{"compound": "SbSe3Sn", "space_group": "R3m, rhombohedral", "method": "r²SCAN+rVV10", "bulk modulus B [GPa]": 39}
{"compound": "O8Pa3", "space_group": "P-62m, hexagonal", "method": "r2SCAN meta-GGA", "bulk modulus B [GPa]": 176}
{"compound": "Na4AgAu", "space_group": "P4/mcc", "method": "r2SCAN meta-GGA", "bulk modulus B [GPa]": 23}
{"compound": "AlGa3Se3Te", "space_group": "P1, triclinic", "method": "r²SCAN+D4", "bulk modulus B [GPa]": 23}
{"compound": "AsCV2", "space_group": "P63/mmc, hexagonal", "method": "r2SCAN meta-GGA", "bulk modulus B [GPa]": 216}
{"compound": "CeCuS2", "space_group": "P21/c, monoclinic", "method": "r2SCAN meta-GGA", "bulk modulus B [GPa]": 74}
{"compound": "CGaHf2", "space_group": "P63/mmc, hexagonal", "method": "r2SCAN meta-GGA", "bulk modulus B [GPa]": 150}
{"compound": "BePd3Zn2", "space_group": "P4/mmm, tetragonal", "method": "DFT (PBEsol)", "bulk modulus B [GPa]": 175}
{"compound": "Sb2SeS2", "space_group": "Pnma", "method": "r²SCAN+rVV10", "bulk modulus B [GPa]": 25}
{"compound": "La2O12Ta3Y", "space_group": "C2/c, monoclinic", "method": "r2SCAN meta-GGA", "bulk modulus B [GPa]": 141}
{"compound": "AsP", "space_group": "Pnma, orthorhombic", "method": "r²SCAN+D4", "bulk modulus B [GPa]": 33}
{"compound": "NaO3V", "space_group": "Cc, monoclinic", "method": "r²SCAN+rVV10", "bulk modulus B [GPa]": 82}